Calculated properties

At the HSE06 level, Y on Al's site next to a vacancy of O in α-Al2O3 [R-3c] (net spin 0 μB at charge +2 and 1 μB at charge +1, in a metastable form at charge +2) shows a (+2/+1) thermodynamic transition level above the valence band edge of 3.29 eV and a (+2/+1) thermodynamic transition level below the conduction band edge of 4.82 eV.
According to DD-r²SCAN, the Al_Hf-Ta_Hf complex in monoclinic hafnium oxide (most favourable atomic arrangement for each defect charge) (remark: its two charges lie on unlike sites or axes; not checked against measurements) has a (0/-1) thermodynamic transition level above the valence band edge of 5.30 eV, a pressure dependence of the (0/-1) level above EV, d(ET − EV)/dP of 23 meV/GPa and a pressure coefficient of the energy separation from the (0/-1) level up to the CBM of -15 meV/GPa.
According to HISS, the P_Si-O_i complex in beta-silicon nitride (M_tot = 0 μ_B at q = +1, M_tot = 1 μ_B at q = 0, metastable state at q = +1) (remark: it has rearranged away from the named sites; the pair isn't bound at some charges; this method missed its lab check) has a (+1/0) thermodynamic transition level above the valence band edge of 0.81 eV and a (+1/0) thermodynamic transition level below the conduction band edge of 5.81 eV.
According to DD-RSH-CAM, Nb_Ta in ferroelectric lithium tantalate (remark: less sure for a partly filled d or f shell; the carriers may be the host's own; a charge may not be stable) has a (+4/+3) thermodynamic transition level above the valence band edge of 1.71 eV, a (+4/+3) thermodynamic transition level below the conduction band edge of 4.83 eV, a (+3/0) thermodynamic transition level above the valence band edge of 1.82 eV and a (+3/0) thermodynamic transition level below the conduction band edge of 4.73 eV.
At the dielectric-dependent range-separated hybrid r²SCAN level, an adatom of Si on free-standing monolayer 1T-PtSe2 (remark: the same atoms are lower as another defect; such values missed their lab check) shows a (0/-1) thermodynamic transition level above the valence band edge of 1.67 eV, a (0/-1) thermodynamic transition level below the conduction band edge of 0.80 eV and a charge-state transition energy E(0/-1) on the absolute vacuum scale of -4.77 eV.
According to HSE06, N_O in rutile tin dioxide [P4_2/mnm] (net magnetization 1 μB (q = 0), 0 μB (q = -1)) has a (0/-1) thermodynamic transition level above the valence band edge of 2.48 eV and a (0/-1) thermodynamic transition level below the conduction band edge of 0.38 eV.
According to dielectric-dependent range-separated hybrid r²SCAN, P on Cl's site in free-standing monolayer BiOCl (remark: the same atoms are lower as another defect; one charge is never the lowest in HSE06 (negative U); such values missed their lab check) has a (0/-1) thermodynamic transition level above the valence band edge of 2.68 eV, a (0/-1) thermodynamic transition level below the conduction band edge of 2.25 eV and a charge-state transition energy E(0/-1) on the absolute vacuum scale of -6.13 eV.
According to r²SCAN with HSE06 band edges, W_i in ordered In0.25Al0.75P [P-43m] (ordered phase of the alloy) (remark: a lower state may be missing; spin-orbit coupling matters here, and is left out; less sure for a partly filled d or f shell; the host's gap may be too narrow) has a (+2/+1) thermodynamic transition level above the valence band edge of 0.78 eV, a (+2/+1) thermodynamic transition level below the conduction band edge of 1.62 eV, a (+1/0) thermodynamic transition level above the valence band edge of 1.32 eV and a (+1/0) thermodynamic transition level below the conduction band edge of 1.08 eV.
At the HSE06 level, the Mg_C-N_C complex in carbon [Fd-3m] (most favourable atomic arrangement for each defect charge) shows a (+1/0) thermodynamic transition level above the valence band edge of 1.31 eV, a pressure dependence of the (+1/0) level above EV, d(ET − EV)/dP of 0 meV/GPa and a pressure coefficient of the energy separation from the (+1/0) level up to the CBM of 5 meV/GPa.
At the DD-r²SCAN level, N_O in rhombohedral lanthanum aluminate (M_tot = 0 μ_B at q = +3, M_tot = 1 μ_B at q = +2, metastable state at q = +2) (remark: it has rearranged away from the named sites; one charge is never the lowest (negative U)) shows a (+3/+2) thermodynamic transition level above the valence band edge of 4.88 eV and a (+3/+2) thermodynamic transition level below the conduction band edge of 1.36 eV.
According to G₀W₀@r²SCAN + r²SCAN relaxation energies, P_F in rhombohedral yttrium oxyfluoride (remark: an unsure finite-size correction; the host's gap may be too narrow; not converged with the cell's size; not checked against measurements) has a (+6/+4) thermodynamic transition level above the valence band edge of 2.22 eV.
According to r²SCAN+rVV10 on r²SCAN geometries, an added Ag atom in a-SiCN:H (H content 39 at.%) (lowest-energy site per supercell, averaged over supercells) (remark: not checked against measurements; the glass is a bond-switching model) has a (+1/-1) thermodynamic transition level above the valence band edge of 1.85 eV.
At the HSE06 level, the B_C-Be_Si complex in 4H-silicon carbide (most favourable atomic arrangement for each defect charge) (remark: the pair may not be bound; not checked against measurements) shows a (-2/-3) thermodynamic transition level above the valence band edge of 3.06 eV, a pressure dependence of the (-2/-3) level above EV, d(ET − EV)/dP of 4 meV/GPa and a pressure coefficient of the energy separation from the (-2/-3) level up to the CBM of -2 meV/GPa.
According to DD-r²SCAN, Cu_Y in bixbyite yttrium oxide (Y site, CN = 6 (O), d_avg = 2.28 Å, M = 1 μB (q = -1), 0 μB (q = -2)) (remark: it has rearranged away from the named sites) has a (-1/-2) thermodynamic transition level above the valence band edge of 4.48 eV and a (-1/-2) thermodynamic transition level below the conduction band edge of 2.34 eV.
According to HSE06, Pd_Al in ordered Sc0.125Al0.875N [Cm] (ordered alloy, Wyckoff position 2a, coordinated by 4 N at an average distance of 1.91 Å) (remark: less sure for a partly filled d or f shell; the host's gap may be too narrow) has a (-1/-2) thermodynamic transition level above the valence band edge of 3.17 eV, a (-1/-2) thermodynamic transition level below the conduction band edge of 2.17 eV, a (-2/-3) thermodynamic transition level above the valence band edge of 4.17 eV and a (-2/-3) thermodynamic transition level below the conduction band edge of 1.17 eV.
At the HSE06 level, Mn on Ga's site next to a vacancy of N in wurtzite GaN [P63mc] (in its lowest form at each charge) (remark: not checked against measurements) shows a (0/-1) thermodynamic transition level above the valence band edge of 3.10 eV, a pressure dependence of the (0/-1) level above EV, d(ET − EV)/dP of -8 meV/GPa and a pressure coefficient of the energy separation from the (0/-1) level up to the CBM of 46 meV/GPa.